Calculated properties

Formula, Symmetry, Case, Theory, Remark, Result
rutile magnesium difluoride, "P42/mnm, no. 136", substitutional As impurity at the F site (As_F), r²SCAN with HSE06 band edges, an unsure finite-size correction; such peaks were too low in GaN, emission peak if radiative (electron capture at charge +2) 2.04 eV
sphalerite zinc telluride, -, substitutional Ti impurity at the Zn site (Ti_Zn), r²SCAN+rVV10 with HSE06 band edges, such peaks were too low in GaN; this method missed its lab check on levels, emission peak if radiative (electron capture at charge +1) 1.38 eV
α-quartz germanium(IV) oxide, "P3121, no. 152", substitutional Zr impurity at the Ge site (Zr_Ge), r²SCAN with HSE06 band edges + a polaron self-interaction correction, such peaks were too low in GaN, emission peak if radiative (electron capture at charge +1) 2.50 eV
ferroelectric LiNbO3, R3c, Sb on Li's site, r²SCAN with HSE06 band edges, such peaks were too low in GaN, emission peak if radiative (hole capture at charge +2) 1.85 eV
rocksalt magnesium monoxide, -, interstitial Cl (Cl_i), r²SCAN with HSE06 band edges, a lower state may be missing; such peaks were too low in GaN, emission peak if radiative (hole capture at charge -1) 2.29 eV
macedonite (lead(II) titanate), -, substitutional Ta impurity at the Ti site (Ta_Ti), r²SCAN with HSE06 band edges, such peaks were too low in GaN; this method missed its lab check on levels, emission peak if radiative (hole capture at charge 0) 2.33 eV
baddeleyite-type hafnium(IV) oxide, -, substitutional Er impurity at the Hf site (Er_Hf), r²SCAN with HSE06 band edges + a polaron self-interaction correction, a charge may not be stable; such peaks were too low in GaN; this method missed its lab check on levels, emission peak if radiative (electron capture at charge 0) 3.86 eV
3R-moly disulfide, -, substitutional B impurity at the Mo site (B_Mo), r²SCAN+rVV10 with HSE06 band edges, such peaks were too low in GaN; this method missed its lab check on levels, emission peak if radiative (electron capture at charge 0) 0.99 eV
alpha-Si3N4, P31c, "In on Si's site, on the 6c site with 4 N neighbours at a mean 1.74 Å", r²SCAN with HSE06 band edges + a polaron self-interaction correction, a charge may not be stable; such peaks were too low in GaN; this method missed its lab check on levels, emission peak if radiative (electron capture at charge 0) 4.33 eV
B-Ta2O5, C2/c, Cu on Ta's site, r²SCAN with HSE06 band edges, such peaks were too low in GaN; this method missed its lab check on levels, emission peak if radiative (electron capture at charge -2) 1.58 eV
wurtzite gallium mononitride, -, substitutional Si impurity at the N site (Si_N), r²SCAN with HSE06 band edges, such peaks were too low in GaN; this method missed its lab check on levels, emission peak if radiative (hole capture at charge -1) 1.36 eV
YAl3N4, "Cm, no. 8", "substitutional In impurity at the Al site (In_Al), atomically ordered alloy, substitution at the 2a Wyckoff site, 4 neighbouring N atoms, average site–N distance 1.96 Å", r²SCAN with HSE06 band edges, a lower state may be missing; such peaks were too low in GaN, emission peak if radiative (hole capture at charge -2) 2.68 eV
diamond (carbon), -, substitutional La dopant (La_C), r²SCAN with HSE06 band edges, not converged with the cell's size; such peaks were too low in GaN; this method missed its lab check on levels, emission peak if radiative (hole capture at charge -1) 2.51 eV
ZrSiO4, I41/amd, Bi on Zr's site, r²SCAN with HSE06 band edges, such peaks were too low in GaN; this method missed its lab check on levels, emission peak if radiative (electron capture at charge 0) 3.48 eV
zincblende zinc monoselenide, "F-43m, no. 216", interstitial Ti (Ti_i), r²SCAN with HSE06 band edges, a lower state may be missing; such peaks were too low in GaN, emission peak if radiative (hole capture at charge +1) 1.14 eV
hafnium zirconate (HfZrO4), "Cmmm, no. 65", "substitutional Br impurity at the O site (Br_O), Wyckoff 4g, CN = 1 (Hf) + 2 (Zr), ⟨d⟩ = 2.10 Å", r²SCAN with HSE06 band edges + a polaron self-interaction correction, such peaks were too low in GaN; this method missed its lab check on levels, emission peak if radiative (hole capture at charge 0) 3.81 eV